HfFePtAl [F-43m], neutral Hf on the Al site (HfAl), 32-site supercell by PBEsol+DMFT → maximum PM-phase persistent d-shell moment 1.242 μB, max. instantaneous d moment 1.942 μB
MgTaRh2 [I4/mmm] by hybrid DFT (HSE06) → density of states within about 0.4 eV of the Fermi energy 0.276 states/eV per atom
La2Sb(001) surface [Pnma], 10.5 Å slab by hybrid DFT (HSE06) → work function φ 2.64 eV
SrCaMgPAs [Cmc21] by M08-HX → theoretical maximum bandgap in the neighbourhood of the Fermi energy 3.753 eV, theoretical energy gap between occupied and unoccupied states 3.753 eV
LaTa2N4 [Cmcm], Y atom occupying a La lattice site (YLa), site fraction 1/6 by DFT (r2SCAN) → density of states within about 0.4 eV of the Fermi energy 0.163 states/eV per atom
MgLa2YN [P4/mmm], neutral Mg vacancy, 30-atom cell by TM → density of states within about 0.4 eV of the Fermi energy 0.924 states/eV per atom
Hf5ZrVSb2 [Amm2] by DFT (r2SCAN) → B_0 117 GPa
MnFeBr4 [R-3m], Te substituting for Br (next to 3 Mn), 1 in 16 by r2SCAN+rVV10 (remark: doubtful: the cells may be in different spin or electronic states, so their differences needn't come from the stated change) → density of states within about 0.4 eV of the Fermi energy 0.365 states/eV per atom, electron spin polarization in an energy window around E_F -36.95 %
SrAg2Si2 [Fmmm] by DFT-PBEsol → cell length a 6.122 Å, lattice constant b 6.145 Å, c 10.39 Å, density 6.108 g cm⁻³, average nearest-neighbor distance 2.629 Å, average nearest-neighbor distance around Sr (CN = 16) 3.333 Å [observed: SrAg2Si2 (ThCr2Si2 type, I4/mmm): density 5.94 g/cm³ (X-ray density, X-ray diffraction)]
BaIr2Ga9 [P6/mmm], Ru atom occupying an Ir lattice site (RuIr), site fraction 1/4 by DFT-PBEsol → density of states within about 0.4 eV of the Fermi energy 0.208 states/eV per atom
Rh2Cu2Zn3(0001) surface [R-3m], 18.1 Å slab by r2SCAN+SOC → E_surf 1.54 J/m2
Hf3Ta3NbC7 [P1], neutral Ta-site vacancy (VTa) (site 3 of 3), 28-site supercell by DFT (LDA) → density of states within about 0.4 eV of the Fermi energy 0.242 states/eV per atom
Sr2MgCu3As4 [C222] by PBEsol+D3(BJ) → density of states within about 0.4 eV of the Fermi energy 0.171 states/eV per atom
ordered WS0.5Se0.5Te [P3m1], Bi atom occupying a Se lattice site (BiSe), site fraction 1/4 by rev-vdW-DF2 → substitutional energy 2.23 eV
Hf4PdCu [P4/mmm], neutral Pd-site vacancy (VPd), 54-site supercell by DFT (LDA) → density of states within about 0.4 eV of the Fermi energy 0.656 states/eV per atom
D022 VAl3 [I4/mmm] by SCAN+rVV10 → density of states within about 0.4 eV of the Fermi energy 0.252 states/eV per atom
In2S3 [I4_1md] by DFT (r2SCAN) → cell length a 7.290 Å, c 11.58 Å
Na3TlI4 [Cmmm] by DFT-PBEsol → Hill shear modulus 7.99 GPa, VRH Young's modulus 20.78 GPa, VRH Poisson's ratio 0.299
ordered Sn0.8Ge0.2S0.8Se1.2 [Cm] by PET-MAD-S 1.6+D3(BJ) (machine-learned potential) → lowest optical-branch frequency at the BZ center (negative for an imaginary mode) 39.45 cm⁻¹
V6RhCo [Pm-3], neutral Co on the vanadium site (Co_V), 32-site supercell by DFT-PBEsol → density of states within about 0.4 eV of the Fermi energy 1.071 states/eV per atom
Co3Ag2PdSb6 [R-3] by DFT-PBEsol → V/N 18.9 Å3/atom
TaMn4Ga [F-43m], neutral Ga vacancy, 24-atom cell by hybrid DFT (HSE06) → density of states within about 0.4 eV of the Fermi energy 0.457 states/eV per atom, electron spin polarization in an energy window around E_F -24.77 %, net spin magnetic moment per cell 51.54 μB, largest local spin magnetic moment μ_spin 3.593 μB
Cs2TaClBr5 [I4mm], I atom occupying a Cl lattice site (ICl), site fraction 1/4 by DFT (r2SCAN) → density of states within about 0.4 eV of the Fermi energy 0.795 states/eV per atom
ordered Hf0.5Ti0.5Mn2 [F-43m], neutral Mn on the Hf site (MnHf), 24-atom supercell, referenced to the pure elements by DFT (r2SCAN) (remark: doubtful: two programs disagree under PBEsol) → defect formation enthalpy ΔH_f 1.19 eV